NbTaC2(110) slab (P4/mmm), film 8.9 angstroms in thickness | PBEsol | mean distance to the closest neighbouring atom: 2.127 Å | slab thickness between the outermost nuclei: 6.761 Å | minimum atomic pair distance r_min: 2.041 Å
Ti3CN2(010) slab (Cmmm), film 19.1 angstroms in thickness | r2SCAN | mean distance to the closest neighbouring atom: 2.096 Å | slab thickness between the outermost nuclei: 17.25 Å | minimum atomic pair distance r_min: 2.005 Å
Ni2RuSi6(110) slab (Immm), film 6.3 angstroms in thickness | PBE | mean distance to the closest neighbouring atom: 2.340 Å | slab thickness between the outermost nuclei: 4.495 Å | minimum atomic pair distance r_min: 2.321 Å
Pd2GeSi (Pmn21), (100) surface, 3.5 Å film | PBEsol | mean distance to the closest neighbouring atom: 2.331 Å | slab thickness between the outermost nuclei: 2.434 Å | minimum atomic pair distance r_min: 2.272 Å
Al2Co(001) slab (P2/m), film 6.3 angstroms in thickness | PBE | mean distance to the closest neighbouring atom: 2.524 Å | slab thickness between the outermost nuclei: 4.772 Å | minimum atomic pair distance r_min: 2.443 Å
Al2GaLi3O6(100) slab (C2/m), film 13.0 angstroms in thickness | PBEsol | mean distance to the closest neighbouring atom: 1.900 Å | slab thickness between the outermost nuclei: 11.61 Å | minimum atomic pair distance r_min: 1.692 Å
Hf3Zr2S10 (C2/m), sheet, 2 layers | r2SCAN+D3(BJ) | mean distance to the closest neighbouring atom: 2.541 Å | vertical distance between the top and bottom atoms: 8.790 Å | average layer-to-layer distance: 5.883 Å
rutile-type SiO2(100) slab, film 4.2 angstroms in thickness | PBE | mean distance to the closest neighbouring atom: 1.704 Å | slab thickness between the outermost nuclei: 3.889 Å | minimum atomic pair distance r_min: 1.698 Å
Sn2NBr (Pmn2_1), two-dimensional structure, 2-layer-thick film | PBE+D3(BJ) | mean distance to the closest neighbouring atom: 2.386 Å | vertical distance between the top and bottom atoms: 19.50 Å | average layer-to-layer distance: 10.92 Å
TiHfSi4(010) slab (Amm2), film 7.2 angstroms in thickness | PBE | mean distance to the closest neighbouring atom: 2.496 Å | slab thickness between the outermost nuclei: 6.030 Å | minimum atomic pair distance r_min: 2.369 Å
NbTi2N3(010) slab (Immm), film 6.5 angstroms in thickness | PBE | mean distance to the closest neighbouring atom: 2.075 Å | slab thickness between the outermost nuclei: 4.520 Å | minimum atomic pair distance r_min: 1.992 Å
In2GaSb2As (Cm), (010) surface, 6.7 Å film | PBE | mean distance to the closest neighbouring atom: 2.629 Å | slab thickness between the outermost nuclei: 5.155 Å | minimum atomic pair distance r_min: 2.450 Å